When Pb2(C2O4)Cl2 (space group C2/m) is calculated with r2SCAN shifted to the HSE06 gap, the onset of direct absorption at 1 per μm is 4.37 eV, the calculated onset above band gap is 0.09 eV, the onset of direct absorption at 10 per μm is 4.51 eV, the direct absorption at 589 nm is 0.00 per μm and the efficiency of an ideal solar cell 0.5 μm thick by direct absorption is 0.0 %.
When the rubidium scandium chloride Rb₃Sc₂Cl₉ (space group R-3c) is calculated with r2SCAN+rVV10 shifted to the HSE06 gap, the onset of direct absorption at 1 per μm is 5.52 eV, the calculated onset above band gap is 0.21 eV, the onset of direct absorption at 10 per μm is 5.57 eV, the direct absorption at 589 nm is 0.00 per μm and the efficiency of an ideal solar cell 0.5 μm thick by direct absorption is 0.0 %.
We ran r2SCAN shifted to the HSE06 gap + spin-orbit coupling on NaAt·2H2O (space group P-1) and found that its onset of direct absorption at 1 per μm is 3.41 eV, its calculated onset above band gap is 0.08 eV, its onset of direct absorption at 10 per μm is 4.36 eV, its direct absorption at 589 nm is 0.00 per μm and its efficiency of an ideal solar cell 0.5 μm thick by direct absorption is 1.7 %.
We ran r2SCAN+rVV10 shifted to the HSE06 gap on C12H16Cl2CuN4O2 (space group P-1) and found that its onset of direct absorption at 1 per μm is 3.36 eV, its calculated onset above band gap is 0.00 eV, its onset of direct absorption at 10 per μm is 4.84 eV, its direct absorption at 589 nm is 0.00 per μm and its efficiency of an ideal solar cell 0.5 μm thick by direct absorption is 0.9 %.